We ran r2SCAN meta-GGA on SnRhSm in P-62m and found that its wavelength of the reflectance dip is 430 nm and its reflectance at the dip minimum is 45 %. When Ca2MgAu2In3 in Cm is calculated with r2SCAN meta-GGA, the wavelength of the reflectance dip is 670 nm and the reflectance at the dip minimum is 55 %. We ran r2SCAN meta-GGA on Sc5P3 in P63/mcm and found that its wavelength of the reflectance dip is 500 nm and its reflectance at the dip minimum is 31 %. When AlNiSi in Pnma is calculated with r2SCAN meta-GGA, the wavelength of the reflectance dip is 600 nm and the reflectance at the dip minimum is 27 %. We ran r2SCAN meta-GGA on ZnCa2Ge3 in P6_3/mmc and found that its wavelength of the reflectance dip is 430 nm and its reflectance at the dip minimum is 48 %. When AgRuSc2 in P4/mmm is calculated with r2SCAN meta-GGA, the wavelength of the reflectance dip is 500 nm and the reflectance at the dip minimum is 40 %. When Zn2PtBaP in I4mm is calculated with r2SCAN meta-GGA, the wavelength of the reflectance dip is 600 nm and the reflectance at the dip minimum is 38 %. When Mg5InSn3 in P63/mcm is calculated with r2SCAN meta-GGA, the wavelength of the reflectance dip is 490 nm and the reflectance at the dip minimum is 75 %. We ran r2SCAN meta-GGA on MgAg2TeS4 in Imma and found that its wavelength of the reflectance dip is 610 nm and its reflectance at the dip minimum is 47 %. We ran r2SCAN+rVV10 on BiCa4AsN in Cmcm and found that its wavelength of the reflectance dip is 680 nm and its reflectance at the dip minimum is 4 %. When NiNTe in P21/c is calculated with r2SCAN+rVV10, the wavelength of the reflectance dip is 560 nm and the reflectance at the dip minimum is 32 %. We ran r2SCAN meta-GGA on antiperovskite PdMn3N in Pm-3m and found that its wavelength of the reflectance dip is 480 nm and its reflectance at the dip minimum is 40 %. We ran r2SCAN meta-GGA on NiYbH3 in Pm-3m and found that its wavelength of the reflectance dip is 720 nm and its reflectance at the dip minimum is 9 %. We ran r2SCAN meta-GGA on Al2GaAg in C2/c and found that its wavelength of the reflectance dip is 500 nm and its reflectance at the dip minimum is 77 %. When Ca3Ir4Sn4 in I-43m is calculated with r2SCAN meta-GGA, the wavelength of the reflectance dip is 480 nm and the reflectance at the dip minimum is 36 %. When ZnPt2MgSr in I-4m2 is calculated with r2SCAN meta-GGA, the wavelength of the reflectance dip is 670 nm and the reflectance at the dip minimum is 46 %. We ran r2SCAN meta-GGA on Ag4SF2 in P2/m and found that its wavelength of the reflectance dip is 560 nm and its reflectance at the dip minimum is 20 %. We ran r2SCAN meta-GGA on AlMgCu2S4 in I-42m and found that its wavelength of the reflectance dip is 580 nm and its reflectance at the dip minimum is 8 %. When Ba2MgPtAu in P4/nmm is calculated with r2SCAN meta-GGA, the wavelength of the reflectance dip is 620 nm and the reflectance at the dip minimum is 42 %. When Ca2SiN2 in Cmce is calculated with r2SCAN meta-GGA, the wavelength of the reflectance dip is 670 nm and the reflectance at the dip minimum is 15 %. When Sc5SiSe4 in I4/m is calculated with r2SCAN meta-GGA, the wavelength of the reflectance dip is 720 nm and the reflectance at the dip minimum is 21 %. We ran r2SCAN meta-GGA on La4YAu5 in P4/mmm and found that its wavelength of the reflectance dip is 690 nm and its reflectance at the dip minimum is 56 %. We ran r2SCAN meta-GGA on Sn6GaMg5 in Cmmm and found that its wavelength of the reflectance dip is 400 nm and its reflectance at the dip minimum is 77 %. When YTiN2 in R-3m is calculated with r2SCAN meta-GGA, the wavelength of the reflectance dip is 600 nm and the reflectance at the dip minimum is 15 %.